Computed values

At the HISS level, Bi on Si's site next to Zn on Si's site in diamond cubic Si (space group Fd-3m) (net spin 1 μB at charge 0 and 0 μB at charge -1) (remark: such values missed their lab check) shows a vertical emission energy for radiative electron capture at charge state 0 of 0.80 eV, a vertical electron photoionization energy of the defect in charge state -1 of 1.13 eV, a vertical optical emission energy, defect to valence band, charge -1 before capture of 0.29 eV and a vertical optical ionization energy, hole to the valence band, initial charge state 0 of 0.62 eV. According to r²SCAN, the H interstitial at the (110) twin boundary of MnP-type NiSi (1.47 at/nm² of solute) has a shortest H–Ni interatomic distance of 1.66 Å, a shortest H–Si interatomic distance of 1.88 Å, a H solute Bader net charge of -0.30 e and an expansion normal to the boundary relative to the clean boundary of 0.04 Å. At the HISS level, oxygen-vacancy–fluorine complex near the interface of an amorphous HfO₂ film on amorphous InGaZn₄O₇ (in the amorphous InGaZn₄O₇, 6.7 Å away from interface 1) (remark: one site in one model; a lower structure may be missing; not checked against measurements) shows an energy released on binding a free F atom, with the Fermi level at the valence-band maximum of amorphous InGaZn₄O₇ of 1.48 eV, an E_bind of F (isolated-atom reference, positive = stable against loss of the atom), EF at mid-gap of amorphous InGaZn₄O₇ of 3.18 eV and a binding energy Eb referenced to an isolated F atom, positive for a bound state, for the Fermi level at the conduction band minimum of amorphous InGaZn₄O₇ of 4.88 eV. At the r2SCAN-D4//ωB97X-D3(BJ) level, Cl atom elimination from WSCl₃ upon gas-phase electron capture to leave the WSCl₂⁻ anion (remark: not checked against measurements; a ground state's spin is unsure) shows a 0 K thermochemical threshold energy of 2.05 eV. At the transition-state theory on optB88-vdW//r2SCAN+rVV10 level, the reaction O-H* + SiH3(NiPr2) → O-SiH2(NiPr2)* + H2 (SiH3(NiPr2) = (diisopropylamino)silane) on methylated a-SiO₂ representing SiOCH, with surface densities of 2.8 nm⁻² for Si-CH₃ and 1.4 nm⁻² for OH (1.45 nm² slab cell, gas phase at 10 Pa) (remark: r2SCAN+rVV10 missed its lab check on sticking probabilities; one patch of a glass that a learned potential made; the slab may have a lower form; with estimated vibrations) shows a log10(net TOF / s⁻¹) at 150 °C, without competing reactions of -11.3, a log10(net TOF / s⁻¹) at 250 °C, without competing reactions of -9.7, a log10(net TOF / s⁻¹) at 350 °C, without competing reactions of -8.6 and a log10(net TOF / s⁻¹) at 450 °C, without competing reactions of -7.7. At the r2SCAN on r2SCAN+rVV10 geometries level, intact adsorbed HCl on clean (110) surface of molybdenum (surface concentration Γ = 0.89 nm⁻²) (remark: at best metastable, as a reacted form is lower) shows a Φ_(surface+adsorbate) of 4.22 eV. According to HSE06, In₄PbSr₃ (space group Cmcm) (structure optimized with r2SCAN, axes chosen so that c > b > a) has an areal ballistic conductance for transport normal to the (111) plane of 0.117 ×10¹⁵ S/m². At the rev-vdW-DF2 level, MoO₂(HCl)(NH)Cl on Mo/N-terminated β-Mo₂N(001) (remark: some starts fell apart, so it may be short-lived) shows a q_ads (Bader) of -1.73 e, a ΔΦ (after minus before adsorption) at one adsorbate per 1.08 nm² of 0.23 eV and a highest harmonic wavenumber of the adsorbate of 3403 cm^-1. At the optB86b-vdW level, parallel-stacked bilayer MoSe₂ along the AbA BcB → AbA CaC sliding path (2 GPa pressure applied perpendicular to the layers, first letter is the lowest site, anion sites in capitals) (remark: not checked against measurements) shows a lattice const. (fixed to the 1L value) of 3.291 Å, a change in the potential step ΔV = V(vacuum above) − V(vacuum below) of 154.9 mV, a switchable 2D sheet polarization (half the size of the change in dipole per area normal to the plane) of 0.686 pC/m, a 2D elastic stiffness constant C11 of the monolayer of 116.4 N/m and a 2D elastic stiffness constant C12 of the monolayer of 25.3 N/m. According to r²SCAN, Cu on Ti's site next to a vacancy of Ti in alpha-Ti (space group P63/mmc) (in the lowest form on its migration path) (remark: a rival form or path lies close; the same calculation in PBEsol missed its lab check) has a V_rel of -11.5 Å3. According to ωB97M-V//ωB97X-D3(BJ), the gas-phase dissociative ionization e⁻ + SbPhCl2 → SbCl2⁺ + Ph + 2 e⁻ (remark: not checked against measurements) has a 0 K thermochemical threshold energy of 11.25 eV. At the r²SCAN level, a free-standing 1.18 nm thick (001) film of NbAs (space group I41md) (8 atomic layers, unlike faces with the top one Nb-terminated, with 8.3 Cl atoms/nm² adsorbed in an ordered layer on the top face) shows a DOS(EF) normalised by the number of atoms in the conductor of 0.420 states/(eV atom). At the r2SCAN+rVV10 level, the reaction Ru(tmm)(CO)3 → RuC7H6O3* (in which its C bonds to the surface's N; Ru(tmm)(CO)3 = tricarbonyl(trimethylenemethane)ruthenium) on clean (100) surface of TiN (in-plane cell area 1.16 nm²) shows a partial charge of the reacting N atom at the transition state from Bader analysis of -1.57 e, a partial charge of the reacting Ru atom at the transition state from Bader analysis of 0.79 e and a partial charge of the reacting C atom at the transition state from Bader analysis of 0.40 e. According to DD-PBE0 on r2SCAN+rVV10 geometries, rutile TiO₂ (C2/c film, (111) orientation, in-plane lattice interpolated 50% from unstrained toward MoO₂) (remark: not checked against measurements) has a calculated energy gap of 3.17 eV. According to r2SCAN on r2SCAN+rVV10 geometries, a C atom (bonded to 3 H and S) of intact adsorbed MeSH on bare NiAl(110) (coverage 1.08 per nm²) has a Bader effective charge of carbon in the ground state of -0.18 e, a QTAIM charge of C in the presence of the core hole, including the hole's charge of -1.15 e and an adsorbate's uptake of Bader electrons in response to core ionisation (overstates the charge transfer) of 0.59. At the HSE06-D3(BJ)//r2SCAN+rVV10 level, the etch step (*N)SiF3 + HF(g) + H2O(g) → *NH + H2O(g) + SiF4(g) (HF breaking the last Si-N back bond, with H2O as the proton's relay; once the site has reacted with 2 HF) on OH/NH-terminated β-Si₃N₄(0001) (6.0 OH/nm², 6.0 NH/nm²) (A_cell = 1.50 nm²) (remark: r2SCAN+rVV10 missed its lab check on barriers; the surface is metastable, as it has a lower form) shows a barrier height ΔE‡ above the adsorbed pre-reaction complex of 1.41 eV, a transition-state energy relative to the separated reactants of 0.23 eV and a reverse barrier from the adsorbed products of 1.87 eV. According to r²SCAN, the V_Si–O complex in trinickel silicide (space group Pm3̄m) (O adjacent to 4 Ni) has a q_Bader(O) of -0.94 e and an O Bader volume of 9.0 Å3. According to GGA-PBEsol, an α-In2Se3-type monolayer of Ga2S3 in its polar form (the polar form is taken with its fourfold metal below and sixfold above, in an applied vertical field D/ε0, positive upward, atoms held fixed, steps are vacuum above minus below, without the applied field's own drop) (remark: not checked against measurements) has a potential step ΔV under a vertical field of -2 V/nm of -2973.1 mV, a potential step ΔV under a vertical field of -1 V/nm of -2225.8 mV, a potential step ΔV under a vertical field of -0.4 V/nm of -1777.3 mV, a potential step ΔV under a vertical field of 0 V/nm of -1478.1 mV, a potential step ΔV under a vertical field of 0.4 V/nm of -1178.9 mV and a potential step ΔV under a vertical field of 1 V/nm of -730.0 mV. According to PBE0-D3(BJ)/SMD//B3LYP-D4 with no outer waters and a literature proton hydration energy, Si(C₂H₄NO₂)₂(OH)₂(aq) + H₂O = Si(C₂H₄NO₂)₂(OH)₃⁻ + H⁺ (ligand, in any protonation state: glycinate) (remark: the same calculation in ωB97M-V/SMD missed its lab check; the method's mean absolute error on like measurements is 4.1 log units) has an acidity constant pK_a at 25 °C of 15.3. According to ωB97M-V//r2SCAN+rVV10, TiCl₄ on bare alpha-Al₂O₃(0001) (molecular adsorption, coverage 0.73 nm⁻²) (remark: not checked against measurements; partly dissociated, with a bond stretched by over 18%) has an energy of adsorption, negative when adsorption is favorable of -3.47 eV. According to r2SCAN-D4//ωB97X-D3(BJ), the gas-phase ion-pair formation e⁻ + 1,3-C4H6 → CH2CHCCH2⁺ + H⁻ + e⁻ (parent molecule: 1,3-butadiene) (remark: not checked against measurements) has a 0 K thermochemical threshold energy of 10.92 eV. At the optB88-vdW on rev-vdW-DF2 geometries level, an ordered monolayer of the carboxylic acid C13H10O2 (R-COOH → RCOO* + H*, R = biphenyl-4-yl, H* on a surface anion) on clean (1̄11) surface of monoclinic HfO₂ (coverage 2.29 molecules nm⁻², 1 per surface cell) (remark: this kind of calculation missed its lab check; such changes were mostly too negative) shows a change in work function after coating, taken as the vacuum-level step with band bending neglected of -1.56 eV. At the r2SCAN+rVV10 level, a freestanding (111)-oriented monoclinic ZrO₂ (P21/c) thin film with a thickness of 5 cation layers (O → NH substitution, 2 per 49 Å² on each side) (remark: not checked against measurements) shows an effective coordination number (ECoN) of cation layer 1, counted from the surface (average of the two surfaces) of 5.6, an effective coordination number (ECoN) of cation layer 2, counted from the surface (average of the two surfaces) of 6.7 and an effective coordination number (ECoN) of cation layer 3, counted from the surface (average of the two surfaces) of 6.7. At the LAK with a full core hole on r2SCAN geometries level, an O atom (neighbours Ga at 1.84 Å (which has 4 O), Zn at 1.88 Å (3 O), In at 2.15 Å (5 O); 2.98 Å from the defect) at an O vacancy (charge +2; the missing O was bonded to 1 In, 1 Ga and 1 Zn; nearest metals In at 2.2 Å, Zn at 2.2 Å, Ga at 2.8 Å, Zn at 3.1 Å and In at 3.5 Å) in amorphous InGaZnO4 of low density (5.24 g/cm³) (1 eV broadening, energy scale calibrated to ZnO's measured peak) (remark: such values missed their lab check; a learned potential made the glass; includes a lasting rearrangement of the glass) shows an energy of the 5th of 5 peaks in the oxygen K-edge X-ray absorption spectrum of 543.9 eV. At the HSE06 on r2SCAN+rVV10 geometries level, Pca2₁ HfO₂ with 3.12% Ti on the cation sites (fully relaxed Hf₃₁TiO₆₄ supercell, one special quasi-random structure) (remark: not checked against measurements) shows a calculated energy gap (counting any defect levels) of 4.69 eV. According to B2GP-PLYP-D3(BJ)//ωB97X-D3(BJ), gaseous Pd(acac)⁻ (singlet, anion of: (acetylacetonato)palladium) has an electronic energy difference (triplet minus singlet) of 0.46 eV. At the r2SCAN+SOC level, Cu₄S₃Tl (space group P4/mmm) (at the r2SCAN equilibrium geometry) shows an areal ballistic conductance for transport normal to the (001) plane of 0.132 ×10¹⁵ S/m², an areal ballistic conductance for transport normal to the (100) plane of 0.329 ×10¹⁵ S/m², an areal ballistic conductance for transport normal to the (110) plane of 0.294 ×10¹⁵ S/m², an areal ballistic conductance for transport normal to the (101) plane of 0.309 ×10¹⁵ S/m² and an areal ballistic conductance for transport normal to the (111) plane of 0.286 ×10¹⁵ S/m². According to r2SCAN+rVV10, the clean Ru(0001) surface after uptake of 5.3 N atoms/nm² (0.76 nm² slab cell) (remark: from a provisional projection) has a mean N-Ru ICOHP (added N bonded to 3 Ru, in an hcp hollow) of -5.20 eV and a mean N-Ru bond order ICOBI (added N bonded to 3 Ru, in an hcp hollow) of 0.77. According to ωB97M-V/C-PCM//B3LYP-D4, Si-Sn bond oxidation in an aqueous medium with H₂O₂ as the oxidizing agent (SiGeSn represented by a SiF₃-SnH₃ cluster) (with 3 extra water molecules treated explicitly, 1 mol L⁻¹ etchant, oxidation via a multistep mechanism) (remark: this method missed its lab check) has a reactant-complex free energy at 25 °C, referenced to the free reactants of 24.4 kJ/mol, a G(TS1) − G(separated reactants) for Si–O bond formation with H transfer at 25 °C of 37.6 kJ/mol, a ΔG of the adduct intermediate with respect to the separate reactants at 25 °C of 41.5 kJ/mol, a relative free energy ΔG of transition state 2 (H transfer accompanying Sn–O formation and rupture of Si–Sn and O–O) at 25 °C with the separated reactants taken as zero of 77.0 kJ/mol and a relative free energy of the product complex (PC) at 25 °C, with the sum of the isolated reactants set to zero of -455.8 kJ/mol. At the scalar-relativistic ωB97M-V level, an isolated pair of neutral Ni and Sn atoms (lowest electronic state found, relative to the separate atoms) (remark: not checked against measurements) shows an interaction energy ΔE_int at 2.2 Å of -1.598 eV. At the HSE06 ΔSCF on r2SCAN geometries level, an O atom (neighbours Ga at 1.88 Å (which has 4 O), Ga at 2.05 Å (5 O), In at 2.27 Å (6 O), In at 2.44 Å (6 O); 3.56 Å from the defect) at interstitial H (charge -1; as H on metal; nearest metals In at 1.9 Å, In at 2.0 Å, Ga at 2.6 Å, In at 2.9 Å and Ga at 3.4 Å) in amorphous In-Ga oxide (In:Ga = 1:1) (remark: not checked against measurements; a learned potential made the glass; usually not the lowest form at this charge; includes a lasting rearrangement of the glass; without the cell's charged background, about 0.2 eV higher per unit of positive charge) shows an EB(O 1s) − ⟨EB(O 1s, defect-free film)⟩ of 0.15 eV. At the transition-state theory on rev-vdW-DF2//r2SCAN+rVV10 level, the reaction HfCp(NMe2)3 → C11H22HfN3* + H* (by C-H scission; HfCp(NMe2)3 = (cyclopentadienyl)tris(dimethylamido)hafnium) at a full inhibitor layer of acetic acid (bound by AcOH → C2H3O2* + ½ H2; 6.7 per nm²) on bare Cu(111) (1.48 nm² cell, gas at 10 Pa) (remark: not checked against measurements; a product has no bond to the surface, and might desorb; assumes that the H is carried off; the inhibitors move aside, over an unknown barrier; with estimated vibrations) shows a log10(net TOF / s⁻¹) at 150 °C, without competing reactions of -25.1, a log10(net TOF / s⁻¹) at 250 °C, without competing reactions of -20.8 and a log10(net TOF / s⁻¹) at 350 °C, without competing reactions of -17.9.